DFT results

Within harmonic transition-state theory on r2SCAN+rVV10//rev-vdW-DF2, the reaction Ti(N(CH3)2)3(Cp)* + H* → Ti(N(CH3)2)3* + CpH* on Al-terminated Al3Ti(110) (remark: the same calculation in rev-vdW-DF2 missed its lab check on barriers; may include the slab's own magnetism; only an estimate, as no saddle converged) is found to have a log10 of the forward rate constant in site⁻¹ s⁻¹ at 200 °C and unit coverages of -4.4, a log10 of the forward rate constant in site⁻¹ s⁻¹ at 300 °C and unit coverages of -1.4, a log10 of the forward rate constant in site⁻¹ s⁻¹ at 400 °C and unit coverages of 0.7 and a base-10 logarithm of the per-site reverse rate constant in s⁻¹ at 300 °C and unit coverages of -7.6.
The reaction RuO4 → RuO3* + O* at a full inhibitor layer of ethanethiol (bound by EtSH → C2H5S* + ½ H2; 6.3 per nm²), less one molecule per cell, on clean (0001) surface of ruthenium (simulation cell cross-section 1.57 nm²) was studied in rev-vdW-DF2//r2SCAN+rVV10 (remark: not checked against measurements; the inhibitors move aside, over an unknown barrier), where its energy change of reaction from isolated reactants to adsorbed products equals -3.46 eV.
The initial uptake of AsH3 with no inhibitor on bare Si0.5Ge0.5(100), with buckled dimers (p(2×2)) versus amorphous SiO2 with 4.1 OH per nm² (precursor partial pressure 10 Pa) was studied in transition-state theory on r2SCAN+rVV10 (no better than guessing on published processes) (remark: this method missed its lab check on sticking probabilities; first steps on ideal surfaces, not a film's selectivity; one patch of a glass that a learned potential made; the limits are for a further step that takes 1 s or no time; the slab has a lower form; this approach missed its lab check on selectivity; uptake on bare SiGe may be too low), where its lower bound on log10 S at 400 °C (S being the uptake rate on bare SiGe divided by that on SiO2) equals 13.8, its lower bound on log10 S at 500 °C (S being the uptake rate on bare SiGe divided by that on SiO2) equals 10.4, its lower bound on log10 S at 600 °C (S being the uptake rate on bare SiGe divided by that on SiO2) equals 7.7, its upper bound of the log10 uptake rate on bare SiGe relative to SiO2 at 400 °C equals 20.5, its upper bound of the log10 uptake rate on bare SiGe relative to SiO2 at 500 °C equals 18.1 and its upper bound of the log10 uptake rate on bare SiGe relative to SiO2 at 600 °C equals 16.2.
zinc-blende SiC (3C, F-43m) with 6.25% Al substitution on the C sublattice (3.0×10²¹ dopants/cm³) (periodically doped with neutral impurities, r2SCAN cell parameters from before doping, excluding SOC) was studied in LAK on r2SCAN geometries (remark: not checked against measurements; its carriers are neither clearly free nor bound), where its total spin moment per impurity equals 0.95 Bohr magnetons, its local magnetic moment of Al equals 0.14 Bohr magnetons and its mag. moment on the atoms bonded to Al equals 0.18 Bohr magnetons.
wurtzite AlN with Ca on 8.33% of the cation sites and Ti on 8.33% of the cation sites ((0001) film at -1% biaxial strain, one quasi-random Al40Ca4Ti4N48 cell, single domain) was studied in DFT-LDA (remark: the same calculation in r2SCAN+rVV10 missed its lab check), where its piezoelectric strain coefficient d33,f of a clamped thin film, normal to the film plane equals 5.25 pm/V.
HNEt2 adsorbed on amorphous SiO2 with 4.1 OH per nm² (coverage 0.69 per nm², intact) was studied in RPBE-D3//r2SCAN+rVV10 (remark: the same calculation in r2SCAN+rVV10 missed its lab check; one small patch, and a learned potential made the glass; the surface is metastable, as it has a lower form; at best metastable, as a reacted form is lower in r2SCAN+rVV10), where its Ead (negative values indicate attraction to the surface) equals -1.09 eV.
Within LC-ωPBE-D3(BJ)/SMD//B3LYP-D4, Si–Si bond hydrolysis by liquid water at the (100)-like SiH(OH)-Si edge site of the H-terminated Si10 cage cluster (in neat water with 3 additional explicit waters, direct route without adduct formation) (remark: this method missed its lab check; the change with temperature is unreliable) is found to have a log10(k_Eyring/s⁻¹) per bond at 80 °C in pure water of -2.2 and a log10(k_Eyring/s⁻¹) per bond at 160 °C in pure water of -1.1.
Within r2SCAN+rVV10, one Fe atom on a perfect, vacancy-free 1T-PtS2 ML sheet (freestanding) (remark: not checked against measurements; assumes that the spin changes freely) is found to have a penetration barrier through the sheet from the most stable site of 1.91 eV.
Within transition-state theory on r2SCAN+rVV10, MoCl5 adsorbed on a full inhibitor layer of butanethiol (bound by BuSH + OH* → C4H9S* + H2O; 2.7 per nm²) on amorphous TiO2 with 4.1 OH per 100 Å² of surface (A = 1.46 nm², P = 10 Pa) (remark: not checked against measurements; one patch of a glass that a learned potential made; with estimated vibrations) is found to have a log10 of the fractional coverage of physisorbed or chemisorbed intact molecules in equilibrium with the gas at 400 °C, not counting reactions of -3.0.
Within optB88-vdW//rev-vdW-DF2, Rh(CH2CHCH2)(CO) on the Al/Rh-terminated (110) surface of RhAl (remark: the same calculation in rev-vdW-DF2 missed its lab check) is found to have an energy of formation from Rh(s), CH4(g), H2O(g) and H2(g) of 3.31 eV.
A freestanding 1-nm-diameter nanowire oriented along the [110] direction of Al (space group Fm-3m) (14 atoms per period) was studied in r2SCAN meta-GGA (remark: not checked against measurements), where its energy ΔE above the bulk crystalline phase (T = 0 K) equals 0.446 eV per atom and its surface excess energy based on nominal area at 0 K equals 1.13 J m-2.
Within r2SCAN+SOC + Boltzmann transport with a constant mean free path, Hf3Al3C5 (space group P63/mmc) (r2SCAN structure) (remark: not checked against measurements) is found to have an orbital magnetoresistance with the field perpendicular to the current (three-axis average, field × mean free path = 100 T nm) of 5.2 %, an orbital magnetoresistance with the field perpendicular to the current (three-axis average, field × mean free path = 1000 T nm) of 130 %, an orbital magnetoresistance with field parallel to current (average of three axes, B times mean free path = 100 T nm) of 0.030 % and an orbital magnetoresistance with field parallel to current (average of three axes, B times mean free path = 1000 T nm) of 0.87 %.